Computed values

Cr3Co (space group Pm-3n) / r2SCAN / E_f 0.25 eV per atom
MgBeTe2(101) surface (space group I-42d), half a plane of Te termination above Be, from the bulk band edges / r2SCAN+rVV10 / electron affinity (EA) 3.96 eV
3R-YCuO2, Zr_Y / r2SCAN with HSE06 band edges / PL band width W(300 K) for hole capture by the -1 state 0.53 eV
Co9Si4B2(100) surface (space group I-42m), 2 Co termination above 2 Si / r2SCAN / vacuum work function 4.84 eV
Ba4Hf3TiO12(100) surface (space group Amm2), BaO termination above HfO2, BaO, HfO2, BaO and HfO2, from the bulk band edges / r2SCAN / electron affinity (EA) 0.53 eV
lithium aluminum hexahydride(21-34) surface (space group R-3), Li2H3 termination above Li2Al2H6 / r2SCAN / outward displacement of the outermost Li atoms relative to the slab centre -0.13 Å
potassium trisulfide(010) surface (space group Cmc2_1), S termination above 2 S, from the bulk band edges / r2SCAN+rVV10 / electron affinity (EA) 3.28 eV
Ca4SiN4 (space group P2_1/c), C_N, Wyckoff position 4e (0.4, 0.53, 0.6), at the chemical potential limit most favorable to the defect / r2SCAN with HSE06 band edges (remark: further charges may be stable) / E_form (EF at midgap) 1.78 eV
GdNiSb2(101) surface (space group P4/nmm), Sb termination above NiSb / r2SCAN / azimuthally averaged tensile surface stress 1.5 N/m
zircon (ZrSiO4), Si_Zr, growth conditions most conducive to defect formation / r2SCAN with HSE06 band edges / E_form (EF at midgap) 4.51 eV
15R-silicon carbide, Ni_Si, Wyckoff position 3a (0, 0, 0) / r2SCAN with HSE06 band edges / zero-phonon line for electron capture in charge state 0 1.51 eV / Franck–Condon shift for electron capture at charge 0 0.27 eV / avg. phonon energy (e⁻ capture at q = 0) 86 meV / lower-bound estimate of the Huang–Rhys parameter S for electron trapping in charge state 0 3.1 / configuration-coordinate crossing-point barrier for electron capture by the 0 charge state 1.40 eV / luminescence band maximum for radiative capture of an electron by the defect with charge 0 1.23 eV
Zn2SnSiP4 (space group I-4), V_P, growth conditions most conducive to defect formation / r2SCAN with HSE06 band edges / defect formation energy ΔHD,q (q = +1, EF = EV) 1.10 eV / defect formation energy ΔHD,q (q = 0, EF = EV) 1.96 eV / defect formation energy ΔHD,q (q = -1, EF = EV) 3.32 eV